First-principles data

With r2SCAN with half a core hole, we obtain for an O atom (neighbours Ga at 1.82 Å (which has 4 O), Ga at 1.85 Å (4 O), In at 2.30 Å (4 O); 3.62 Å from the defect) at an O vacancy (charge 0; the missing O was bonded to 1 In and 3 Ga; nearest metals Ga at 1.4 Å, In at 2.0 Å, Ga at 2.3 Å, Ga at 2.6 Å and Ga at 3.5 Å) in amorphous In-Ga-Zn-O (In:Ga:Zn = 1:2:1) (remark: such values missed their lab check; a learned potential made the glass) an O K-edge XAS onset shift vs. the same atom in the defect-free structure of -0.55 eV and a shift of the intensity-weighted mean energy of the O K-edge absorption vs. the same atom with the defect absent of -0.18 eV. Calculations on a surface O atom (bonded to 2 H and Hf; donating an H bond to O; 1.1 Å below the adsorbate-free surface's top heavy atom) beside reacted SiH3Cl (split into SiH3 (on O) and Cl (on Hf)) on amorphous HfO2 with 6.7 OH per nm² (coverage 0.84 per nm²) with r2SCAN ΔSCF on r2SCAN+rVV10 geometries (remark: its lab check passed, but had no case like this; one small patch, and a learned potential made the glass; other products may be lower) yield an O 1s core-level binding energy (CLBE, from the surface's pre-adsorption vacuum level, aligned to one measured peak) of 537.90 eV, an O 1s BE shift from the substrate signal of 3.55 eV, an O 1s initial-state shift vs. the substrate line of 1.87 eV and a relaxation contribution to the O 1s chemical shift with respect to the substrate peak of 1.68 eV. Calculations on the transition state of the first step of aqueous silicon–nitrogen bond cleavage by H₂PO₄⁻ in the silicon nitride model compound Si(NH₂)₂F–N(SiH₃)₂ (3 further explicit waters, etchant at 1 mol/L, associative path; at this point: Si-O forms and H transfer) with B3LYP-D4/C-PCM yield a Si–N distance to the leaving group of 1.723 angstrom, a magnitude of the imaginary vibrational frequency of 94 cm-1, a length of the partially formed Si-O bond of 2.350 angstrom and a bond angle between the attacking and departing groups of 81 deg. With HSE06, we obtain for Mo substituting for Mg (Mo(Mg)) in orthorhombic ordered Mg₀.₅Zn₀.₅O [No. 26] (alloy with an ordered atomic arrangement) (remark: a less sure level; may be too deep; less sure for a partly filled d or f shell; a charge may not be stable; the host's gap may be too narrow) an ε(2+/1+) − Ev of 3.64 eV, an Ec − ε(2+/1+) of 0.22 eV, an ε(1+/0) − Ev of 3.72 eV and an Ec − ε(1+/0) of 0.14 eV. Calculations on the etch step (*N)2(*NH)HfF + HCl(g) → (*N)2HfClF···*NH2 (HCl adding across the Hf-N back bond (to *NH); Hf in place of the reacting Si atom; the site also has a dative bond to *NH) on β-Si₃N₄(0001) (NH₂: 6.0 nm⁻², NH: 6.0 nm⁻²) (A_cell = 1.50 nm²) with r2SCAN+rVV10 yield a d(Hf–Cl) of the new bond in the product of 2.54 angstrom and a d(N–H) of the new bond in the product of 1.03 angstrom. Calculations on an O atom (in C5H5MgO3; bonded to C and O; accepting an H bond from O; one of 2 alike) of the adsorbed product of the step O-Mg(C5H5)* + O3 → O-Mg(C5H5O3)* (earlier: MgCp2 binds at O-H and loses Cp as CpH) on (101) surface of α-cristobalite SiO₂ with a single-silanol density of 4.9 nm⁻² (at a coverage of 0.61/nm²) with HSE06 ΔSCF on r2SCAN+rVV10 geometries (remark: its lab check passed, but had no case like this; the product may have lower forms; less sure, as electrons probably drifted into a level that the hole pulls down) yield an O 1s core-level binding energy (CLBE, from the surface's pre-adsorption vacuum level, aligned to one measured peak) of 538.45 eV and an O 1s BE shift from the substrate signal of 0.50 eV. With RPBE + defect scattering theory, we obtain for the vacancy-O pair (V(Al)–Oᵢ) in tetragonal Al₃Zr (zirconium trialuminide) [No. 139] (D023-type structure, Al vacancy at 4d) (remark: not checked against measurements) an orientationally averaged specific residual resistivity (dilute limit) of 32.0 μΩ cm per at.%. Calculations on cubic MgAl₂O₄ (magnesium aluminum oxide) [No. 227] (spinel lattice, stretched along [110], with transverse and shear stresses relaxed) with RPBE (remark: the same calculation in r2SCAN missed its lab check; in r2SCAN an instability sets in before the peak) yield an ideal tensile strength (first maximum of the true stress) of 26.2 GPa. Calculations on the Mg-Ge pair (Mg(Ga)–Ge(Ga)) in β-gallia (minimum-energy configuration at every charge state) with DD-r2SCAN (remark: the supercell may bias an open shell's anisotropy; not checked against measurements) yield a change in formation energy per unit tensile biaxial strain in the (001) plane for charge state +1 with the Fermi level at the valence band maximum of -100 meV/% and a strain derivative of the defect formation energy under uniaxial tension along [100], charge state +1, Fermi level at the VBM of -47 meV/%. Calculations on an ordered alloy with Sb substituting for 1 of 16 Mo atoms in Mo (molybdenum) [No. 229] (neutral Mo₁₅Sb supercell, space group Pm-3m, uniaxial tension along [100], transverse stresses relaxed) with PBEsol yield a true stress at 15% elongation of 22.1 GPa. With PBEsol on HSE06 geometries, we obtain for a C self-interstitial complexed with vanadium substituting for Si in 4H-carborundum (4H polytype, charge 0, spin 1/2, on the quasi-cubic site of Si, about Cs symmetry, nucleus: V with 5 C at 1.87 to 2.04 Å, part of the defect and with the most spin) (remark: transition-metal guests' couplings missed their lab check; the orbital term is left out, and may be large) an isotropic part of the ⁵¹V A tensor of -48.9 MHz and a ⁵¹V anisotropic hyperfine coupling constant b (A∥ = A_iso + 2b) of -43.1 MHz. Calculations on an I atom (bonded to Si; accepting an H bond from N) of intact adsorbed SiH2I2 on Si(100)-(2×1):H,NH₂ with one of each on every dimer and all NH₂ along the same edge of the row (at a coverage of 0.85/nm²) with r2SCAN ΔSCF on r2SCAN+rVV10 geometries (remark: not checked against measurements; at best metastable, as a reacted form is lower) yield an I 3d5/2 core-electron binding energy shift (ΔCEBE) relative to I bound to Si in an isolated SiH₂I₂ molecule of -3.60 eV, an initial-state contribution to the iodine 3d5/2 chemical shift from iodine bonded to silicon in SiH₂I₂ vapour of -2.13 eV and a final-state contribution to the I 3d5/2 core-level shift relative to I bonded to Si in gas-phase SiH₂I₂ of -1.47 eV. With r2SCAN, we obtain for an O atom (bonded to 1 In, 2 Ga and 1 Zn; 3.78 Å from the defect) at interstitial H (charge +1; as a hydroxyl; nearest metals Ga at 2.3 Å, Ga at 2.4 Å, Zn at 2.5 Å, Zn at 2.6 Å and Ga at 3.1 Å) in amorphous In-Ga-Zn-O (In:Ga:Zn = 1:4:1) (remark: such values missed their lab check; a learned potential made the glass) a ¹⁷O quadrupolar coupling constant C_Q of -4.45 MHz and an EFG tensor asymmetry of 0.46. With r2SCAN+rVV10//rev-vdW-DF2, we obtain for SiH₂Cl₂(ads) → SiH₂Cl(ads) + Cl(ads) on CoSi₂(110) with mixed Co/Si termination (remark: the same calculation in rev-vdW-DF2 missed its lab check; it probably has a faster way to split) a forward activation barrier from the adsorbed reactant of 0.45 eV and an ETS relative to the gas-phase reactant of -0.03 eV. With r2SCAN+rVV10, we obtain for the etch step (*Ge)Si(OH)3 + H2O(g) → *GeH + Si(OH)4(g) (H2O breaking the last Si-Ge back bond) on Ge(111), with one H on each top Ge atom (1.25 nm² cell) (remark: its k-points omit Γ, so the gap may be too wide) an E_HOMO (slab, before reaction, vs. vacuum) of -4.57 eV, an E_LUMO − E_vac of the slab before reaction of -3.09 eV and a highest occupied energy level of the slab relative to vacuum after the reaction step and removal of any gaseous product of -4.69 eV. With r2SCAN+rVV10, we obtain for SiMe3Cl adsorbed on GaN(10-10), with one F on each top Ga and one H on each top N (adsorbed without dissociation, 1.01/nm²) (remark: at best metastable, as a reacted form is lower in r2SCAN+rVV10) a Bader charge on the adsorbate (net, positive for electron loss) of 0.05 e and an adsorption-induced vacuum level shift of -0.87 eV. With r2SCAN, we obtain for interstitial Cu at the P core of the Lomer edge dislocation in InP [F-43m] (Burgers vector 1/2⟨110⟩, line along ⟨110⟩, glide plane (001), core structure: 5/7 ring, one defect per 16.7 Å of line) (remark: the crystal between the cell's cores is strongly sheared) a dNN(Cu), bulk, q = +1 of 2.38 angstrom and a net charge on the copper atom from Löwdin population analysis, for the bulk defect with total charge +1 of 0.81 e. With optB88-vdW on rev-vdW-DF2 geometries, we obtain for an ordered monolayer of the sulfonic acid C8H18O3S (R-SO3H → RSO3* + H*, R = octyl, H* on a surface anion) on bare m-ZrO₂(001) surface (coverage 3.73 molecules nm⁻², 1 per surface cell) (remark: not checked against measurements; the surface may rebuild to a lower form) a grafting energy per molecule from the vapour onto the ungrafted surface (favourable when negative) of -3.73 eV. With PBE0-D3(BJ)//ωB97X-D3(BJ), we obtain for the gas-phase formation of SiClF₂CH₃ and CH₄ from SiClF(CH₃)₂ and HF by protonolysis an enthalpy of reaction at 298 K of -135.2 kJ mol⁻¹. Calculations on a shorted capacitor of wurtzite Al0.67Sc0.33N (0001) between Mo(110) electrodes (8 cation planes thick, ordered alloy with zigzag chains of the rarer cation, bcc Mo strained to fit the film, abrupt single-domain model, polarized from bottom to top, with one N vacancy in the outermost layer at the bottom interface, one per 83 Å², neutral cell, planes counted from the interface that the polarization points away from) with r2SCAN+rVV10 (remark: not checked against measurements) yield an average cation Bader charge in cation layer 1 of 2.07 e, an average cation Bader charge in cation layer 2 of 2.23 e, an average cation Bader charge in cation layer 3 of 2.23 e, an average cation Bader charge in cation layer 4 of 2.22 e, an average cation Bader charge in cation layer 5 of 2.23 e and an average cation Bader charge in cation layer 6 of 2.23 e. With r2SCAN+rVV10, we obtain for the etch step (*As)2(*AsH)GaBr → the surface without it + GaBr(g) (GaBr leaving; once the site has reacted with 1 HBr) on clean GaAs(110) surface (A_cell = 1.35 nm²) (remark: not checked against measurements) an energy of reaction to form the isolated products of 2.91 eV and an E_des of the gaseous product of 1.19 eV. With rev-vdW-DF2, we obtain for the N,N'-dimethylacetamidinate complex Al(Me-amd)(CH₃) adsorbed on the Al-terminated (101̄1) surface of Ni₂Al₃ (Me-amd: N,N'-dimethylacetamidinate) an adsorption-induced work function shift Δφ for a surface area of 1.21 nm² per adsorbate of -0.31 eV and a highest harmonic vibrational frequency of the adsorbate of 3003 cm-1. Calculations on Be substituting for N (Be(N)) in cubic HfN (hafnium mononitride) [No. 225] with RPBE on r2SCAN geometries (remark: not checked against measurements) yield a heat of solution of beryllium (references: bulk Be, N₂) of 3.65 eV. Calculations on an O vacancy with added N near the interface of SiO2 on the polar faces of Al0.25Ga0.75N (1.0 Å into the amorphous SiO2 from interface 1, the metal face, (0001), of Al0.25Ga0.75N against SiO2) with HSE06 (remark: one site in one model; this method missed its lab check) yield an isotropic 14N hyperfine splitting constant of the atom bearing the most spin density, in the 0 charge state of 25.7 MHz. Calculations on the recoil ejection of F from the surface of rearranged form of fluorinated wurtzite ZnO(10-10), with F (outermost F atom held by 2 F-Zn bonds to the surface, recoil direction 25° from the outward normal with random open azimuth, 1.34 nm² cell, 0 K) with RPBE on r2SCAN geometries (remark: not checked against measurements) yield a neutral F removal energy at frozen geometry of 4.99 eV. With r2SCAN, we obtain for Si at the coincidence interface of Ir(111) with Al-terminated α-Al2O3(0001) (one solute atom per 0.77 nm², matched at 3:1 surface cells, rotated by 30°, Al2O3 strained by -1.1% and -1.1%) (remark: not checked against measurements; an idealized interface, with no sites tried inside the Al2O3; the cell's two interfaces act on each other across the thin layer) a solute free-surface segregation energy, Ir fracture surface vs bulk Ir substitutional site (negative if favourable) of -0.98 eV. With r2SCAN+rVV10, we obtain for the reaction Si-CH3 + H2S → Si-SH + CH4 of one molecule with one Si-CH3 bond in porous low-k organosilicate glass (SiCOH) with two methyl groups per three Si atoms (simulated as Si₂₇C₁₈O₄₅H₅₄) (transition state for one representative 1.84 Å Si–C bond, attacked Si coordinated by 3 O and 1 C, leaving C by 3 H and 1 Si at 110°, 111° and 111° to that bond) (remark: the glass is a bond-switching model) a Bader effective charge of the Si being attacked of 3.14 e, a Bader charge on the leaving C atom of -0.59 e, a partial charge (Bader) on the molecule's S of -0.50 e and an atoms-in-molecules (AIM) net charge of the transferred hydrogen of 0.14 e. With PBEsol ΔSCF on r2SCAN geometries, we obtain for an added O atom (bonded to 5 Ta at 2.18 to 2.59 Å; in the electrode's outer plane) at O on N's site (in the electrode's outer plane) in a stack of amorphous SiO₂ layer between (001)-oriented TaN electrodes with an additional 4.0 oxygen atoms per square nanometre (remark: atoms' shifts narrowly missed their lab check; one small model of the interface; the shift's zero is unsure by a few tenths of an eV) a ΔEB(O 1s) relative to the mean EB 3 to 5.5 Å from the metal in amorphous SiO₂ without the defect of -1.24 eV, an initial-state O 1s binding-energy shift with respect to the mean peak position 3–5.5 Å from the metal in amorphous SiO₂ without the defect of 1.08 eV and a final-state (screening) contribution to the O 1s binding-energy shift with respect to the mean peak position 3–5.5 Å from the metal in amorphous SiO₂ without the defect of -2.32 eV. Calculations on Ni substituting for Sn (Ni(Sn)) in rutile stannic oxide (net magnetization 1 μB (q = +1), 0 μB (q = 0)) with HSE06 (remark: from an extrapolated curve; such values missed their lab check) yield an E(q = +1, Req of q = 0) − E(q = +1, Req of q = +1) of 0.90 eV and a Huang-Rhys parameter for charge state +1, from the relaxed geometry of charge state 0 of 27. Calculations on gaseous Cu(nacnac)(C2H4) (name: (N,N'-dimethyl-2,4-pentanediiminato)(ethylene)copper) with binary-encounter-Bethe (BEB) theory on G0W0 levels//ωB97X-D3(BJ) (remark: not checked against measurements) yield a peak electron-impact TICS of 33.1 Å² and an electron ionization (EI) cross-section peak energy of 80 eV. With G0W0@ωB97X-D3(BJ)//ωB97X-D3(BJ), we obtain for gaseous IrCp (name: (cyclopentadienyl)iridium) (remark: not checked against measurements) a negative of the energy of occupied level 1 relative to vacuum, counted from the highest, degenerate levels grouped of 6.5 eV, a negative of the energy of occupied level 2 relative to vacuum, counted from the highest, degenerate levels grouped of 6.6 eV, a negative of the energy of occupied level 3 relative to vacuum, counted from the highest, degenerate levels grouped of 7.3 eV, a negative of the energy of occupied level 4 relative to vacuum, counted from the highest, degenerate levels grouped of 7.6 eV, a negative of the energy of occupied level 5 relative to vacuum, counted from the highest, degenerate levels grouped of 7.9 eV and a negative of the energy of occupied level 6 relative to vacuum, counted from the highest, degenerate levels grouped of 8.1 eV. With one-shot HSE06 on r2SCAN+rVV10 orbitals and geometries, we obtain for an isolated slab with 6 metal-atom layers built from bulk P21/c ZrO₂ in the (001) orientation (2 × 1 lateral supercell, no passivation, Al_Zr ×2 and V_O ×1 per 54 Å² cell, dopants in the outermost cation plane) (remark: the same calculation in r2SCAN+rVV10 missed its lab check; the doped film is only metastable with the dopants in the middle) a solute segregation energy E_segr from the film's mid-thickness (negative for favourable segregation) of -0.667 eV per Al.